Simulation summary

Within r2SCAN+rVV10, rhombohedral K4MnSc3Te8 (R-3m) is found to have a volume of 32 Å^3/atom.